Calculated properties

DFT-HSE06 gives orthorhombic AsB2NbTa2 in No. 38 (remark: doubtful: the cell is unstable against strain in DFT) a bulk modulus B0 of 197 GPa. PET-MAD-S 1.6 (machine-learned potential) gives rhombohedral Au2Ti3W3 in No. 155 a bulk modulus B0 of 196 GPa. DFT-PBEsol gives monoclinic AgHgInS3 in No. 8 a bulk modulus B0 of 61 GPa. DFT-PBEsol gives Ca2Rh3Li in R-3m a bulk modulus B0 of 96 GPa.